DFT results

- trigonal MgZn₇O₈ (space group P3m1, #156): PBEsol heat of formation -1.62 eV/atom